r2SCAN+rVV10 gives the etch step (*Si)SiF3 + HCl(g) → *SiH + SiClF3(g) (HCl breaking the last Si-Si back bond; once the site has reacted with 2 HF) on Si(100)-(2×1):H with one H on each dimer atom (surface area of 1.18 nm² per cell) (remark: not checked against measurements) a pre-reaction adsorption energy, negative for a bound state of -0.19 eV and an energy of the separated products relative to the separated reactants, at the most favourable site found of -0.94 eV. HSE06-D3(BJ)//r2SCAN+rVV10 predicts that the reaction O-Zr(NEtMe)3* + H2O → O-Zr(NEtMe)2(OH)* + HNEtMe (co-reactant's ligand exchange; following O-H* + Zr(NEtMe)4 → O-Zr(NEtMe)3* + HNEtMe; the grafted Zr is bonded to two O of the surface) on hydroxylated ($\bar{1}$11) surface of monoclinic ZrO$_2$, bearing 4.5 bridging OH groups per square nanometre (A = 1.33 nm² per surface cell) (remark: not checked against measurements) has an adsorption energy prior to reaction, negative for binding of -1.12 eV, an energy of reaction between isolated reactants and isolated products of -0.62 eV, a best-site reaction energy including product desorption, from separated reactants to separated products (best of the sites found) of -0.75 eV, an E(adsorbed products) − E(separated reactants), before desorption of -0.74 eV and a desorption energy of the gaseous product of 0.12 eV.